Simulation summary

DFT (PBEsol) run on AlO4ScZn (R3m, no. 160), substitutional Cu impurity at the Zn site, 1 in every 4, with -3% equibiaxial strain parallel to (0001) in the ordered crystal's frame finished: substitution energy = 2.6 eV
hybrid DFT (HSE06) run on Ba2O9SrTi3 (Pmm2, no. 25) finished: calculated widest gap near the Fermi level = 3.236 eV, calculated gap between filled and empty levels = 3.236 eV
SevenNet-0 (machine-learned potential) run on antifluorite Mg2Ge (Fm-3m), neutral Ge vacancy, 24-atom cell, Mg-rich finished: defect formation energy = 1.3 eV
PBEsol+D3(BJ) run on chalcopyrite silver aluminum sulfide (I-42d, no. 122), (110) surface plane, 4.0 Å thick film finished: electron affinity = 3.7 eV
DFT-LDA run on D03 triiron silicide finished: net moment = 1.2 μB per atom [observed: saturation moment per atom 1.15 μB (D0_3, polycrystal, 300 K, MPMS magnetometry)]
DFT (PBE) run on Fe2GeSi (P21), (100) surface, 13.7 Å film finished: calculated band gap = 0.0 eV
DFT (r2SCAN) run on MgZnSn4O10 (Amm2), In substituting for Sn (site 1 of 2), 1 in 12 (remark: doubtful) finished: net spin moment of the cell = 1 μB
DFT (PBE) run on ordered ZnS0.5Se0.5 (R3m, no. 160) (remark: doubtful: it includes the strain energy of another functional's geometry) finished: energy of formation = -0.7 eV per atom
DFT (PBE) run on ordered In0.25Al0.75N (P3m1, no. 156), (11-20) surface plane, 4.8 Å thick film finished: electron affinity = 4.1 eV
DFT (PBEsol) run on CuSbSr (P6_3/mmc, no. 194), (11-20) surface plane, 4.5 Å thick film finished: calculated smallest direct gap = 1.127 eV
AM05 run on cadmium metasilicate (R32, no. 155), substitutional Zn impurity at the Cd site, 1-in-8 replacement (remark: doubtful: it includes the strain energy of another functional's geometry) finished: substitution energy = -1.1 eV
BLYP run on vanadium nitride (P6_3mc, no. 186), (11-20) surface plane, 4.5 Å thick film finished: work function = 3.4 eV [observed: VN (Fm-3m): work function 2.75 eV (thermionic emission)]
DFT (PBE) run on AlCdInO4 (R3m, no. 160) (remark: without LO-TO splitting) finished: top optical phonon = 649 cm⁻¹
PBEsol+D3(BJ) run on ordered Ge1.5Si1.5N4 (C2, no. 5), neutral Si monovacancy (site 1 of 2), 28-site supercell finished: net spin moment of the cell = 4 μB, largest spin moment on one atom = 0.242 μB
DFT (PBEsol) run on GeSi3Ti3W (Pm, no. 6) (remark: doubtful: it includes the strain energy of another functional's geometry) finished: energy of formation = -0.4 eV per atom
PBE+D3(BJ) run on HfZrTiSe6 (P3m1), Nb substituting for Hf, 1 in 4 finished: lattice constant a = 3.621 Å, lattice constant c = 17.90 Å, mean distance from the doped site to its 6 nearest neighbours = 2.617 Å, change in volume per atom = -1.583 %